* Y-doped tetragonal (P42/nmc) ZrO2 with Y on 6.25% of cation sites and compensating vacancies on 1.56% of O sites, coherent with the (111) plane of the polar phase at +3% biaxial strain, in its own most stable orientation, one SQS supercell (Zr30Y2O63): HSE06 on r2SCAN+rVV10 geometries (remark: not checked against measurements; the tetragonal cell is distorted, and is tetragonal only on average) calculated VBM–CBM gap (counting any defect levels) 5.55 eV